Calculated properties

We ran PBEsol on rescaled r²SCAN geometries on the substitutional Ag-Cl pair (both on Cu sites) in copper (Cu) in Fm-3m (108-site supercell, 2.82 Å apart, on lattice sites 2.53 Å apart, sharing no host neighbours) (remark: the same calculation in r2SCAN missed its lab check on indium's pairs in Cu and Ag) and found that its binding energy (positive if they attract) is 0.082 eV. We ran HSE06+rVV10 on r²SCAN+rVV10 geometries on single K atom on free-standing monolayer 1H-WSe2 with a single W vacancy (remark: the same calculation in r2SCAN+rVV10 missed its lab check) and found that its binding energy (at its deepest site, against the free atom, positive if bound) is 3.00 eV, its energy relative to the free atom (at the transition state for passing through) is -0.51 eV, its energy relative to an adatom on the pristine sheet (at its deepest site) is -1.85 eV and its energy relative to an adatom on the pristine sheet (at the transition state for passing through) is 0.64 eV. When one Ti atom on free-standing monolayer 1H-MoS2 with one S vacancy in the upper face, at 6% biaxial tension is calculated with rev-vdW-DF2 on r²SCAN+rVV10 geometries (remark: the same calculation in r2SCAN+rVV10 missed its lab check), the binding energy (at its deepest site, against the free atom, positive if bound) is 6.15 eV, the energy relative to the free atom (at the transition state for passing through) is -4.94 eV, the energy relative to an adatom on the pristine sheet (at its deepest site) is -2.84 eV and the energy relative to an adatom on the pristine sheet (at the transition state for passing through) is -1.63 eV. We ran r²SCAN+rVV10 on single Ag adatom on a free-standing pristine InSe monolayer (remark: this method missed its lab check; may not be converged) and found that its binding energy (at its deepest site, against the free atom, positive if bound) is 0.87 eV, its energy relative to the free atom (at the transition state for passing through) is -0.11 eV, its energy relative to bulk Ag (at its deepest site) is 2.30 eV and its energy relative to bulk Ag (at the transition state for passing through) is 3.05 eV. When single Cd atom on freestanding single-vacancy (SV) graphene, one C atom removed is calculated with rev-vdW-DF2 on r²SCAN+rVV10 geometries (remark: the same calculation in r2SCAN+rVV10 missed its lab check), the binding energy (at its deepest site, against the free atom, positive if bound) is 0.37 eV, the energy relative to the free atom (at the transition state for passing through) is 3.89 eV, the energy relative to an adatom on the pristine sheet (at its deepest site) is -0.23 eV and the energy relative to an adatom on the pristine sheet (at the transition state for passing through) is 4.03 eV. We ran RPBE on r²SCAN+rVV10 geometries on one Li atom on free-standing graphene with a single C vacancy (remark: the same calculation in r2SCAN+rVV10 missed its lab check) and found that its binding energy (at its deepest site, against the free atom, positive if bound) is 2.59 eV, its energy relative to the free atom (at the transition state for passing through) is 0.16 eV, its energy relative to an adatom on the pristine sheet (at its deepest site) is -1.56 eV and its energy relative to an adatom on the pristine sheet (at the transition state for passing through) is 1.19 eV. We ran RPBE on r²SCAN+rVV10 geometries on single Mn atom on free-standing monolayer 1H-WS2 with a V_WS6 vacancy complex (one W and its six S neighbours missing) (remark: the same calculation in r2SCAN+rVV10 missed its lab check; the empty opening is metastable) and found that its binding energy (at its deepest site, against the free atom, positive if bound) is 5.27 eV and its energy relative to an adatom on the pristine sheet (at its deepest site) is -5.32 eV. When one Cu atom on free-standing pristine monolayer 1H-WSe2, at 6% biaxial tension is calculated with rev-vdW-DF2 on r²SCAN+rVV10 geometries (remark: the same calculation in r2SCAN+rVV10 missed its lab check), the binding energy (at its deepest site, against the free atom, positive if bound) is 1.36 eV and the energy relative to the free atom (at the transition state for passing through) is -0.62 eV. When one Sc atom on free-standing monolayer h-BN with a V_B + 3 O complex (single B vacancy, 3 rim atoms replaced by O) is calculated with HSE06+rVV10 on r²SCAN+rVV10 geometries (remark: the same calculation in r2SCAN+rVV10 missed its lab check), the binding energy (at its deepest site, against the free atom, positive if bound) is 1.01 eV, the energy relative to the free atom (at the transition state for passing through) is 0.90 eV, the energy relative to an adatom on the pristine sheet (at its deepest site) is -0.73 eV and the energy relative to an adatom on the pristine sheet (at the transition state for passing through) is 1.18 eV. When one Au atom on free-standing graphene with a single C vacancy under 6% biaxial tensile strain is calculated with HSE06+rVV10 on r²SCAN+rVV10 geometries (remark: the same calculation in r2SCAN+rVV10 missed its lab check), the binding energy (at its deepest site, against the free atom, positive if bound) is 3.90 eV, the energy relative to the free atom (at the transition state for passing through) is -3.49 eV, the energy relative to an adatom on the pristine sheet (at its deepest site) is -3.46 eV and the energy relative to an adatom on the pristine sheet (at the transition state for passing through) is -3.05 eV. We ran RPBE on r²SCAN+rVV10 geometries on lone iridium atom on a free-standing one-layer 1T-HfSe2 membrane with one missing Se atom in the top face (remark: the same calculation in r2SCAN+rVV10 missed its lab check) and found that its binding energy (at its deepest site, against the free atom, positive if bound) is 6.33 eV and its energy relative to an adatom on the pristine sheet (at its deepest site) is -2.02 eV. When a single Pt atom on freestanding graphene with a double vacancy is calculated with r²SCAN+rVV10 (remark: this method missed its lab check), the binding energy (at its deepest site, against the free atom, positive if bound) is 7.72 eV, the energy relative to the free atom (at the transition state for passing through) is -7.58 eV, the energy relative to bulk Pt (at its deepest site) is -1.61 eV, the energy relative to bulk Pt (at the transition state for passing through) is -1.47 eV, the energy relative to an adatom on the pristine sheet (at its deepest site) is -5.97 eV and the energy relative to an adatom on the pristine sheet (at the transition state for passing through) is -5.83 eV.